First-principles data

polar o-phase (Pca21) HfO₂ (100) film with 6 layers of metal ions and vacuum on both sides, polar axis c, 1×2 cell, bare, doped with 1 Si for Hf per 51 Å² cell, dopants in the second cation layer by PBEsol on r2SCAN+rVV10 geometries (remark: not checked against measurements; the doped film is only metastable) => solution energy with α-cristobalite consumed and monoclinic HfO₂ released 0.325 eV per Si, E_vac offset change vs. undoped film (dopant-side face − far face) -0.20 eV
polar o-phase (Pca21) ZrO₂ (100) film with 6 layers of metal ions and vacuum on both sides, polar axis c, 1×2 cell, bare, doped with 1 Si for Zr per 51 Å² cell, dopants in the outermost cation layer by one-shot HSE06 on r2SCAN+rVV10 orbitals and geometries (remark: not checked against measurements) => solution energy with α-cristobalite consumed and monoclinic ZrO₂ released -0.036 eV per Si